Simulation summary

We ran GGA-PBE on CaBi2SnO6 in R-3 (+1.5% biaxial strain in (0001), no Poisson relaxation) (remark: doubtful) and found that its conduction-band effective mass is 0.74 m_0.
When BaFe2TiO6 in R3 (under uniaxial strain of +1% in the [0001] direction) is calculated with GGA-PBEsol (remark: doubtful), the conduction-band effective mass is 5.02 m_0.
We ran GGA-PBEsol on Ga5PAs4 in R3m (+1% biaxial strain in the (0001) plane) and found that its conduction-band effective mass is 0.04 m_0.
Experiment gives RbI (Fm-3m) an electron mass of 0.72 m_e (polaron mass, cyclotron resonance). When NaCl-type rubidium iodide is calculated with PBE+SOC, the conduction-band effective mass is 0.34 m_0.
When CaPbZr2O6 in P4mm is calculated with GGA-PBE, the conduction-band effective mass is 0.50 m_0.
We ran r²SCAN+D4 on CdZn3Se2Te2 in Pm (at a pressure of 1.5 GPa) and found that its conduction-band effective mass is 0.11 m_0.
When ScGaO3 in C2/m is calculated with GGA-PBE, the conduction-band effective mass is 0.43 m_0.
We ran PBE+D3(BJ) on ordered W0.5Mo0.5S2 in P-6m2 (+3% biaxial strain in (0001), no Poisson relaxation) and found that its conduction-band effective mass is 0.61 m_0.
We ran GGA-PBEsol on SrGe6N8 in Imm2 (cell parameters taken from SrSi6N8) and found that its conduction-band effective mass is 1.16 m_0.
We ran SCAN on MgCl2 (magnesium chloride) in P42/mnm (-2% (001) biaxial strain) and found that its conduction-band effective mass is 0.38 m_0.
When InGaAlN3 in Cm is calculated with WC, the conduction-band effective mass is 0.16 m_0.
We ran GGA-PBEsol on ZnSiO3 in Cm (-2% biaxial strain in the (001) plane) and found that its conduction-band effective mass is 0.32 m_0.